DFT results

compound	space group	case	method	result	lab value
Ni2ZnGa	-	(110) film, about 8 Å thick, with Si for the outermost Ga	PBEsol	mean nearest-neighbour distance 2.413 Å; separation of the outermost nuclei along the surface normal 6.170 Å; nearest-neighbour distance from a substitution site to the rest of the slab 2.395 Å	-
Bi2Sb2Se3Te3(010) surface	No. 8	d_slab = 8.4 Å	PBE	IP 5.2 eV	-
AlBAs2(11-20) surface	No. 160	d_slab = 13.0 Å	PBE	computed E_gap 0.2 eV	-
Hf5Zr	No. 187	-	PET-MAD-S 1.6 (machine-learned potential)	bulk modulus B0 82 GPa	-
TiCuAl4	No. 129	-	PBE	lattice constant a 4.038 Å; lattice parameter c 13.46 Å; density ρ 3.320 g/cc; mean nearest-neighbour distance 2.589 Å; shortest nearest-neighbor distance 2.482 Å	-
cubic palladium diselenide	-	-	LDA	density of states within about 0.4 eV of the Fermi energy 0.566 states/eV per atom	-
Co2Cu	I4/mmm	-	r2SCAN	density of states within about 0.4 eV of the Fermi energy 0.754 states/eV per atom; spin polarization ratio near the Fermi energy -62.25 %; largest single-site spin moment (m_max) 1.881 Bohr magnetons	-
In6As3SbP2	No. 157	-	SevenNet-l3i5 (machine-learned potential)	volume 30 Å³ per atom	-
InGaP2	No. 26	-	PET-OMat-S (machine-learned potential)	volume 24 Å³ per atom	-
InVP2I2	P-6m2	Se substituting for I, 1 in 8	LDA	density of states within about 0.4 eV of the Fermi energy 0.523 states/eV per atom	-
theta-aluminum(III) oxide(100) surface	-	d_slab = 17.0 Å	HSE06@PBE	electron affinity χ 1.8 eV	Al2O3 (amorphous): electron affinity 3 eV
aluminium arsenide	No. 12	-	PBEsol	max. Γ phonon freq. (computed cell) 393.6 cm^-1	-